Calculations on the etch step H(g) → H (on its neighbour Ge), with the surface's Ge-Ge parted (the first reaction of H• near the Ge-Ge back bond of (*Ge)2(*GeH)GeH) on Ge(100)-(2×1) passivated with one H per dimer atom (two per dimer) (1.28 nm² supercell) with r2SCAN+rVV10 (remark: this method missed its lab check on barriers; another bond may react more easily; no saddle was found; semilocal DFT tends to lower or remove radicals' barriers) yield an activation barrier (from the start of the path) of 0.00 eV.

Calculations on gaseous SeCl(SMe) (name: chloro(methanethiolato)selenium) with binary-encounter-Bethe (BEB) theory on Hartree-Fock orbitals with an ωB97M-V threshold (remark: this method missed its lab check) yield a peak total electron-impact ionization cross section of 13.5 Å².

Calculations on solid Lu(hmds)(C5Me5)2 (molecular crystal, SG P-3, 6 f.u./primitive cell, hypothetical packing modeled on the La analog) with PBE0-D4//rev-vdW-DF2 (remark: the same calculation in rev-vdW-DF2 missed its lab check on differences between like compounds) yield a static sublimation energy (no vibrations) of 118.6 kJ/mol, a sublimation enthalpy at 298 K (estimated as the static energy minus 2RT) of 113.6 kJ/mol and a D4 dispersion part of the static sublimation energy of 146.4 kJ/mol.

Calculations on the reaction H2S(g) → S(surface) + H2(g) on initially bare 4H-SiC(11-20) slab + 0.9 S nm⁻² (1.07 nm² supercell) with RPA@PBEsol//r2SCAN+rVV10 (remark: r2SCAN+rVV10 missed its lab check on metals) yield a mean reaction energy (from zero up to this coverage) of -1.23 eV.

With rev-vdW-DF2//r2SCAN+rVV10, we obtain for the reaction Cr* + 3 F* + 2 CH4(g) → Cr vacancy + CrF(CH3)2(g) + 2 HF(g) at a top Cr atom (originally bonded to 5 F) on CrF3(01-12) at its fivefold site (1.27 nm² cell) (remark: r2SCAN+rVV10 missed its lab check on which materials etch; includes a rearrangement of the surface; its electronic state is in doubt) an overall reaction energy per atom removed of 7.96 eV.

Calculations on a Ga atom (neighbours O at 1.82, 1.87, 2.04 and 2.12 Å; H at 1.69 Å; nearest metal Zn at 2.72 Å; 1.67 Å from the defect) at an O vacancy holding one H (charge +1; as H on metal; the missing O was bonded to 2 In and 1 Ga; nearest metals Ga at 1.7 Å, In at 2.2 Å, In at 2.3 Å, Ga at 3.0 Å and Zn at 3.1 Å) in amorphous InGaZnO4 with a low mass density of 4.75 g cm⁻³ with r2SCAN (remark: not checked against measurements; a learned potential made the glass; without the cell's charged background, about 0.2 eV higher per unit of positive charge; with the core hole its sign may differ) yield an initial-state Ga 1s binding-energy shift (relative to its element's mean in the defect-free film) of 0.18 eV and an initial-state Ga 1s binding-energy shift (relative to the same atom without the defect) of 0.21 eV.

Calculations on an N atom (bonded to 2 C and Sn; N-C 1.44 Å, N-Sn 2.02 Å) of intact adsorbed Sn(NMe2)4 on clean TiN(100) surface (at a coverage of 0.86/nm²) with r2SCAN on r2SCAN+rVV10 geometries (remark: at best metastable, as a reacted form is lower) yield a Bader charge of N (ground state) of -1.34 e.

Calculations on oxygen interstitial (O_i) in a-In-Ga-Zn-O with In:Ga:Zn = 2:1:2 (where the defect of charge 0 is a peroxide species, first O coordinated to Zn at 1.95 Å and In at 2.14 Å, second to In at 2.17 and 2.34 Å) with HSE06 (remark: a learned potential made the glass; not checked against measurements, and a related check on crystals missed; a single hole may be bound too weakly; one site in one model) yield a transition level below conduction band (0/-1) of 0.25 eV.

Calculations on a Zn atom (neighbours O at 1.92, 1.93, 2.05 and 2.12 Å; nearest metal Ga at 2.78 Å; 3.74 Å from the defect) at an O vacancy (charge +2; the missing O was bonded to 2 Ga and 2 Zn; nearest metals Ga at 1.9 Å, Zn at 2.4 Å, Ga at 2.4 Å, Zn at 2.5 Å and Zn at 3.6 Å) in In-Ga-Zn oxide (amorphous, 2:1:3 metal atomic ratio) with r2SCAN ΔSCF (remark: not checked against measurements; a learned potential made the glass; includes a lasting rearrangement of the glass; without the cell's charged background, about 0.2 eV higher per unit of positive charge) yield a core-level Zn 2p binding-energy shift (relative to its element's mean in the defect-free film) of 0.36 eV.

With r2SCAN on HSE06 geometries, we obtain for C on Al's site next to C on Al's site in α-Al2O3 [R-3c] (charge +3, spin 1/2, about C1 symmetry, nucleus: O with 4 Al at 1.87 to 2.05 Å, 2.47 Å from the atom with the most spin) a quadrupole coupling eQVzz/h of ¹⁷O of 1.02 MHz and a net spin on the atom (in its Voronoi cell) of 0.154 electrons.

With RPBE + transition-state theory with r2SCAN vibrations, we obtain for orthorhombic Al6Re [No. 63] (off-stoichiometric, +0.2 at.% Re) (remark: the same calculation in r2SCAN missed its lab check on diffusion in compounds; a lower path may exist) a Arrhenius activation energy at 300 °C of the net-transport (not tracer) diffusivity of Re (along a) of 2.32 eV, a log10 of the net-transport (not tracer) diffusivity of Re in cm²/s at 100 °C (along a) of -33.9, a log10 of the net-transport (not tracer) diffusivity of Re in cm²/s at 300 °C (along a) of -23.0 and a log10 of the net-transport (not tracer) diffusivity of Re in cm²/s at 400 °C (along a) of -19.9.

With harmonic transition-state theory on RPBE//rev-vdW-DF2, we obtain for the surface reaction Al(C2H5)3* + NiCl2* ⟶ Al(C2H5)3Cl* + NiCl* on the Al-terminated Ni2Al3(10-11) slab (remark: a reactant or product has no intact minimum; further bonds break past the saddle) a log10 of the backward rate constant in s⁻¹ (300 °C, per site at unit coverages) of 2.8.

Calculations on the band of the Si-O stretch of OH bonded to Si (mixed with the bend of OH bonded to Si; motion of the slab's own bonds; the higher in wavenumber of 2 such; 3 modes per cell) at the reacting site before the step O-H* + HfCl4 → O-HfCl3* + HCl on Si0.5Ge0.5(100) with each dimer bearing OH at its Si end and H at its Ge end, on alternating sides from dimer to dimer along the row (1.2 nm² surface cell) with rev-vdW-DF2 (remark: not checked against measurements; one random arrangement of the alloy) yield an infrared intensity (per cell, field normal to the surface) of 19 km/mol.

Calculations on the etch step (*C)2CH2 + H(g) → (*C)CH3 + *C• (H• breaking the C-C back bond; once the site has reacted with 1 H2) on C(111):H diamond surface, one H per top C atom (0.88 nm² supercell) with transition-state theory on r2SCAN+rVV10 (remark: this method missed its lab check on barriers; semilocal DFT tends to lower or remove radicals' barriers) yield a log10 of the rate of crossing the barrier in s⁻¹ (from the gas at 1 Torr, per free site, 25 °C) of -9.6, a log10 of the rate of crossing the barrier in s⁻¹ (from the gas at 1 Torr, per free site, 250 °C) of -3.3, a log10 of the rate of crossing the barrier in s⁻¹ (from the gas at 1 Torr, per free site, 600 °C) of 0.1 and a log10 of the rate constant of crossing the barrier in s⁻¹ (from the adsorbed state, 25 °C) of -4.1.

Calculations on the reaction Si-H* + Si3H8 → Si-SiH2(SiH3)* + SiH4 (ligand exchange on a hydrogen-ended surface) on Si(100)-(2×1) with a monolayer of hydrogen (one H on every dimerized Si) (cell area 1.18 nm²) with r2SCAN+rVV10 (remark: not checked against measurements) yield an activation barrier (from the adsorbed state) of 2.24 eV, a transition-state energy (relative to the separated reactants) of 1.79 eV, a reverse barrier (from the adsorbed products) of 2.34 eV and an overall barrier (largest rise from any state to a later one, desorption included) of 2.24 eV.

Calculations on the band of the symmetric C-H stretch of CH3 bonded to Si (the lower in wavenumber of 2 such; one mode per cell) at the reacting site after the step SiMe3Cl → SiMe3* + Cl* on clean monoclinic HfO2(-111) surface (1.3 nm² surface cell) with rev-vdW-DF2 (remark: not checked against measurements; the product may have lower forms) yield an infrared intensity (per cell, field normal to the surface) of 1.8 km/mol.

With HSE06-D3(BJ)//r2SCAN+rVV10, we obtain for the reaction O-Zr(NEtMe)3* + OH → O-Zr(NEtMe)2(NMeCHMe)* + H2O (hydrogen abstraction by a radical; following O-H* + Zr(NEtMe)4 → O-Zr(NEtMe)3* + HNEtMe; the grafted Zr is bonded to one O and one OH of the surface) on (101) surface of α-cristobalite SiO2 with 4.9 Q³ silanols per nm² (cell area 1.63 nm²) a calculated gap of the thin slab with its surface states (before the step) of 4.36 eV, a highest occupied level of the slab (before the step, relative to vacuum) of -5.38 eV, a lowest unoccupied level of the slab (before the step, relative to vacuum) of -1.03 eV, a calculated gap of the thin slab with its surface states (after the step, with any gaseous product gone) of 1.98 eV, a highest occupied level of the slab (after the step, with any gaseous product gone, relative to vacuum) of -2.98 eV and a lowest unoccupied level of the slab (after the step, with any gaseous product gone, relative to vacuum) of -1.00 eV.

With optB88-vdW//rev-vdW-DF2, we obtain for the reaction COH* → OH* + C* on Al-terminated D023-ZrAl3(110) (remark: the same calculation in rev-vdW-DF2 missed its lab check; the top lies below the separated reactants or products) an activation barrier from the adsorbed reactant of -0.07 eV.

Calculations on the intermediate in the aqueous cleavage of the Si-O bond of Si(OH)3-OPO(OH)2 (a cluster model of phosphosilicate glass) by HF with HCl (3 further explicit waters, etchant at 1 mol/L, its parts already together, associative path; at this point: adduct) with ωB97M-V/SMD//B3LYP-D4 yield a Si-O Wiberg bond order (bond to the leaving group) of 0.46, an intrinsic atomic orbital charge on the central Si of 1.94 e, an intrinsic atomic orbital charge on the leaving O of -0.97 e and a Si-F Wiberg bond order (new bond) of 0.52.

With ωB97X-D3(BJ), we obtain for the saddle point for gas-phase formation of Hf(SiHClF)F3 from HfF4 and SiHCl by insertion (singlet channel, step 2 out of 2) a magnitude of the imaginary frequency of 85 cm-1 and a total Hirshfeld charge on the first reactant's atoms of -0.07 e.

Calculations on the single-electron reduction of neutral [Cu(H2P2O7)(H2O)5] to [Cu(H2P2O7)(H2O)2]⁻ with dissociation of 3 H2O (aq) (ligand, in any protonation state: pyrophosphate) with ωB97M-V/SMD//B3LYP-D4 with 12 explicit outer waters (remark: the method's mean absolute error on like measurements is 0.19 V) yield a standard reduction potential vs SHE of 0.09 V.

With DD-PBE0 on HSE06 geometries, we obtain for a defect pair of a Ti-for-Mg substitution and a missing Mg atom (TiMg–VMg) in rock salt magnesia (charge +2, spin 1, about C2v symmetry, nucleus: O with 6 Mg at 2.08 to 2.14 Å, 2.95 Å from the atom with the most spin, mean of 4 alike) (remark: HSE06, which gave the structure, may spread the hole too far) an isotropic ¹⁷O hyperfine coupling a of -1.25 MHz, an axial ¹⁷O hyperfine coupling b (A∥ = a + 2b) of -2.24 MHz, a quadrupole coupling eQVzz/h of ¹⁷O of -0.69 MHz and a net spin on the atom (in its Voronoi cell) of 0.023 electrons.

With ωB97X-D3(BJ), we obtain for an intermediate of the gas-phase ligand exchange between TaBr5 and Al(N(CH3)2)3 giving Ta(N(CH3)2)Br4 and Al(N(CH3)2)2Br (total spin 0, having both the existing and the new bonds) a Ta-Br distance (bond that the reaction breaks) of 2.67 Å, a Ta-Br Mayer bond order (bond that the reaction breaks) of 0.67, a Al-N distance (bond that the reaction breaks) of 1.98 Å, a Al-N Mayer bond order (bond that the reaction breaks) of 0.57, a Ta-N distance (bond that the reaction forms) of 2.22 Å and a Ta-N Mayer bond order (bond that the reaction forms) of 0.66.

With HSE06, we obtain for a defect pair of a Ge-for-Zr substitution and a Ge-for-Zr substitution (GeZr–GeZr) in baddeleyite (zirconium dioxide) (lowest-energy structure taken separately for each charge) (remark: its two charges lie on unlike sites or axes; not checked against measurements) a transition level above valence band (+1/0) of 0.79 eV, a pressure coefficient of the transition level's height above the valence band (+1/0) of 0 meV/GPa and a pressure coefficient of the transition level's depth below the conduction band (+1/0) of -4 meV/GPa.

Calculations on an Ag-for-In substitution (AgIn) in c-indium(III) oxide (In site with O coordination number 6 and average bond distance 2.19 Å, supercell moment 0 μB for charge 0, 1 μB for charge -1) with HISS + one-dimensional multiphonon theory with HSE06 coupling (remark: the host also self-traps holes; other routes probably dominate; such values missed their lab check badly, and real capture can be far faster) yield a direct multiphonon capture cross-section at 300 K (hole capture at charge -1) of 4.8e-17 cm².

Calculations on an In atom (neighbours O at 2.05, 2.11, 2.15 and 2.18 Å; H at 1.77 Å; nearest metal Zn at 3.18 Å; 1.77 Å from the defect) at interstitial H (charge -1; as H on metal; nearest metals In at 1.8 Å, In at 2.0 Å, Zn at 2.5 Å, Zn at 2.7 Å and In at 2.9 Å) in In-Ga-Zn oxide (amorphous, 5:1:3 metal atomic ratio) with HSE06 on r2SCAN geometries (remark: such values missed their lab check, which had only other elements; a learned potential made the glass; usually not the lowest form at this charge; the sign means little, as η is near 1) yield a quadrupole coupling C_Q of ¹¹⁵In of -365 MHz and a field-gradient asymmetry η of 0.91.

With binary-encounter-Bethe (BEB) theory on G0W0 levels//ωB97X-D3(BJ), we obtain for gaseous GeF4(SMe2) (name: (dimethyl sulfide)tetrafluorogermanium) (remark: not checked against measurements) an electron energy at the peak of the ionization cross section of 91 eV.

Calculations on N on O's site next to Y on Hf's site in HfSiO4 [I41/amd] (in its lowest form at each charge) with r2SCAN (remark: the pair may not be bound; not checked against measurements) yield a transition level above valence band (-1/-2) of 2.30 eV, a pressure coefficient of the transition level's height above the valence band (-1/-2) of 9 meV/GPa and a pressure coefficient of the transition level's depth below the conduction band (-1/-2) of 16 meV/GPa.

With harmonic transition-state theory on rev-vdW-DF2, we obtain for the reaction Si3H8* → SiH3SiH2SiH2* + H* on Si-terminated NbSi2(10-12) precovered with 7.8 CH3O per nm² (1.53 nm² cell) (remark: this method missed its lab check on clean surfaces' barriers; the barrier may be too high, as the path starts above the reactants' lowest state; the surface itself rearranges; the layer rearranges into a higher form than its reference, and a lower one may exist) a log10 of the reaction probability per collision from the gas (300 °C, if the layer doesn't block it) of -18.9.

Calculations on Al on La's site next to Zr on La's site in hexagonal La2O3 [P-3m1] (charge +1, C1 but nearly Cs symmetry, local vibrational mode: the highest of 4 found about its light atoms) with r2SCAN (remark: its lab check passed, but had no case like this) yield an isotope shift of the harmonic wavenumber (¹⁸O in place of ¹⁶O at an O 1.80 Å from the defect's Al) of -5.3 cm-1.

Calculations on an O atom (bonded to 1 In, 1 Ga and 2 Zn; 2.85 Å from the defect) at an O vacancy with one H 2.6 Å away (charge -1; as H on metal; the missing O was bonded to 2 In and 2 Zn; the metals nearest to the vacant site are Zn at 1.6 Å, In at 1.9 Å, In at 2.1 Å, Zn at 2.5 Å and Zn at 3.5 Å) in In-Ga-Zn oxide (amorphous, 2:1:1 metal atomic ratio) with r2SCAN (remark: not checked against measurements; a learned potential made the glass; metals trap two of the electrons, and in HSE06 such forms are almost never as stable as charge +1; without the cell's charged background, about 0.2 eV higher per unit of positive charge; with the core hole its sign may differ) yield an initial-state O 1s binding-energy shift (relative to its element's mean in the defect-free film) of 0.51 eV and an initial-state O 1s binding-energy shift (relative to the same atom without the defect) of 0.08 eV.

Calculations on carbon on the oxygen site with added hydrogen near the interface of a-HfO2 on a-InGaZnO4 (in the amorphous InGaZnO4, 6.7 Å away from interface 1) with TASK (remark: one site in one model; one charge is only metastable; the glass itself may hold the carrier; the passivant doesn't stay bonded at the defect; includes a wider rearrangement of the stack; an unsure charge correction; its depth differs with its charge; the same calculation in HSE06 missed its lab check) yield a transition level above valence band of amorphous InGaZnO4 (+5/+4) of 3.41 eV.